Task: estimate the PBEsol result for ScSbO4 (space group C2/m).
Answer: G_VRH 51.16 GPa, Young's modulus (Voigt–Reuss–Hill average) 137.6 GPa, isotropic Poisson ratio (VRH) 0.345, polycrystalline P-wave velocity 6.821 km s⁻¹ and transverse sound velocity vt of the polycrystalline aggregate 3.318 km s⁻¹

Q: What does PET-OMat-S (machine-learned potential) give for V2CrCo6Al3 (space group Immm)?
A: The G_VRH is 109.2 GPa, the Young's modulus (Voigt–Reuss–Hill average) is 275.3 GPa, the max. Γ phonon freq. (computed cell) is 380.8 cm⁻¹, the mixing energy relative to CrCo2Al and VCo2Al in the Fm-3m structure is -9.793 meV atom⁻¹, the isotropic Poisson ratio (VRH) is 0.261 and the polycrystalline P-wave velocity is 6.991 km s⁻¹.

Q: What does PET-OMat-S (machine-learned potential) give for Mg2NiCu3 (space group R-3m)?
A: The G_VRH is 44.77 GPa, the Young's modulus (Voigt–Reuss–Hill average) is 116.9 GPa, the C11 is 165.7 GPa, the C12 is 71.01 GPa, the C13 is 63.79 GPa and the C33 is 172.5 GPa.

Task: estimate the rVV10 result for GeSc4STe6 (space group P-3m1).
Answer: G_VRH 19.57 GPa, Young's modulus (Voigt–Reuss–Hill average) 49.34 GPa, C11 73.63 GPa, C12 23.43 GPa and C13 17.33 GPa

Q: What does PET-OMat-S (machine-learned potential) give for HfRhPtGa (space group I-4m2)?
A: The G_VRH is 36.16 GPa, the Young's modulus (Voigt–Reuss–Hill average) is 101.7 GPa, the C11 is 198.0 GPa, the C12 is 194.2 GPa, the C13 is 142.2 GPa and the C33 is 276.1 GPa.

Task: estimate the MACE-MPA-0+D3(BJ) (machine-learned potential) result for Ba2Sb2O5 (space group P21/c).
Answer: G_VRH 28.25 GPa, Young's modulus (Voigt–Reuss–Hill average) 73.72 GPa, isotropic Poisson ratio (VRH) 0.305, polycrystalline P-wave velocity 4.046 km s⁻¹, transverse sound velocity vt of the polycrystalline aggregate 2.143 km s⁻¹ and elastic Debye temperature θD 272.4 K

Q: What does SevenNet-l3i5 (machine-learned potential) give for Pb2IrBiO6 (space group R-3)?
A: The G_VRH is 31.52 GPa, the Young's modulus (Voigt–Reuss–Hill average) is 86.62 GPa, the isotropic Poisson ratio (VRH) is 0.374, the polycrystalline P-wave velocity is 3.928 km s⁻¹, the transverse sound velocity vt of the polycrystalline aggregate is 1.762 km s⁻¹ and the elastic Debye temperature θD is 240.4 K.

Task: estimate the MACE-MPA-0 (machine-learned potential) result for CdHg4Se5 (space group I-4).
Answer: G_VRH 13.05 GPa, Young's modulus (Voigt–Reuss–Hill average) 35.25 GPa, C11 53.12 GPa, C12 29.91 GPa, C13 34.79 GPa and C33 48.38 GPa

Task: estimate the MACE-MPA-0 (machine-learned potential) result for Ba2Cd2Au4ZnAg (space group C222).
Answer: G_VRH 14.96 GPa, Young's modulus (Voigt–Reuss–Hill average) 40.66 GPa, max. Γ phonon freq. (computed cell) 126.3 cm⁻¹, mixing energy relative to BaCdAu2Ag and BaCdAu2Zn in the I-4m2 structure -4.474 meV atom⁻¹, isotropic Poisson ratio (VRH) 0.359 and polycrystalline P-wave velocity 2.677 km s⁻¹

Task: estimate the PET-OMat-S (machine-learned potential) result for Au2Zn (space group Cmc21).
Answer: G_VRH 19.34 GPa, Young's modulus (Voigt–Reuss–Hill average) 54.71 GPa, isotropic Poisson ratio (VRH) 0.414, polycrystalline P-wave velocity 3.005 km s⁻¹, transverse sound velocity vt of the polycrystalline aggregate 1.148 km s⁻¹ and elastic Debye temperature θD 149.8 K

Q: What does PET-MAD-S 1.6 (machine-learned potential) give for CdSnSSe (space group P-6m2)?
A: The G_VRH is 17.83 GPa, the Young's modulus (Voigt–Reuss–Hill average) is 48.62 GPa, the C11 is 81.90 GPa, the C12 is 43.25 GPa, the C13 is 42.78 GPa and the C33 is 119.9 GPa.

Task: estimate the PBEsol result for BeMg3SeS3 (space group Cm).
Answer: G_VRH 21.35 GPa, Young's modulus (Voigt–Reuss–Hill average) 57.28 GPa, max. Γ phonon freq. (computed cell) 487.7 cm⁻¹, isotropic Poisson ratio (VRH) 0.341, polycrystalline P-wave velocity 5.921 km s⁻¹ and transverse sound velocity vt of the polycrystalline aggregate 2.906 km s⁻¹

Task: estimate the PBEsol result for GdMoN3 (space group Cmcm).
Answer: G_VRH 68.81 GPa, Young's modulus (Voigt–Reuss–Hill average) 178.8 GPa, maximum local spin moment 6.857 μB, isotropic Poisson ratio (VRH) 0.299, polycrystalline P-wave velocity 5.758 km s⁻¹ and transverse sound velocity vt of the polycrystalline aggregate 3.082 km s⁻¹

Task: estimate the PET-OMAD-S (machine-learned potential) result for ScRhCuZn (space group F-43m).
Answer: G_VRH 19.39 GPa, Young's modulus (Voigt–Reuss–Hill average) 55.48 GPa, C11 133.8 GPa, C12 132.0 GPa, C44 60.34 GPa and isotropic Poisson ratio (VRH) 0.430

Q: What does PET-OMAD-S (machine-learned potential) give for BeSiSb2 (space group I-42d)?
A: The G_VRH is 36.52 GPa, the Young's modulus (Voigt–Reuss–Hill average) is 90.78 GPa, the C11 is 92.67 GPa, the C12 is 41.71 GPa, the C13 is 41.95 GPa and the C33 is 92.61 GPa.

Q: What does MACE-MPA-0 (machine-learned potential) give for GdPdZn2Al (space group Imm2)?
A: The G_VRH is 18.51 GPa, the Young's modulus (Voigt–Reuss–Hill average) is 51.27 GPa, the isotropic Poisson ratio (VRH) is 0.385, the polycrystalline P-wave velocity is 3.646 km s⁻¹, the transverse sound velocity vt of the polycrystalline aggregate is 1.579 km s⁻¹ and the elastic Debye temperature θD is 199.6 K.